DFT results

Calculations on conduction-band electrons in Cd3BeTe4 (space group P-43m, no. 215) with HSE06+SOC yield a highest power factor over relaxation time (300 K) of 1.4 ×10¹⁰ W/(m K² s), a highest power factor over relaxation time (600 K) of 4.3 ×10¹⁰ W/(m K² s) and a highest power factor over relaxation time (900 K) of 13 ×10¹⁰ W/(m K² s). Calculations on holes in Zr2Ni2InBi (space group I-42d) with r²SCAN+SOC (remark: The undoped crystal's own electrons and holes change the coefficient by 10 μV/K or more up to 10¹⁹ per cm³ at 600 K and up to 10²⁰ at 900 K, and the second set's often at heavier doping and lower temperature too. Those values, of which some even have their sign reversed, hang on the gap, and on giving electrons and holes the same relaxation time. HSE06 gives these bands a gap of 0.50 eV) yield a highest power factor over relaxation time (300 K) of 18 ×10¹⁰ W/(m K² s), a highest power factor over relaxation time (600 K) of 37 ×10¹⁰ W/(m K² s) and a highest power factor over relaxation time (900 K) of 47 ×10¹⁰ W/(m K² s). Calculations on hole carriers in BaSeS2 (space group P-421m, no. 113) with HSE06+SOC yield a highest power factor over relaxation time (300 K) of 11 ×10¹⁰ W/(m K² s), a highest power factor over relaxation time (600 K) of 29 ×10¹⁰ W/(m K² s) and a highest power factor over relaxation time (900 K) of 38 ×10¹⁰ W/(m K² s). With HSE06+SOC, we obtain for electrons in RbGeCl3 (space group P21/m) a highest power factor over relaxation time (with a coefficient of at least 100 microvolt per K, 300 K) of 13 ×10¹⁰ W/(m K² s).